First-principles data

Task: estimate the r2SCAN+rVV10 result for ScTi6V (P-6m2) (remark: doubtful: it includes the strain energy of another functional's geometry).
Answer: ΔE_f 0.11 eV/atom

Q: What does PET-OMat-S (machine-learned potential) give for rutile-type ZrO2 (P42/mnm, No. 136)?
A: The C44 is 91.20 GPa and the Poisson's ratio (Voigt–Reuss–Hill average) is 0.308.
In experiments on ZrO2 (phase not stated), the Poisson's ratio is 0.31 (ceramic, sintered).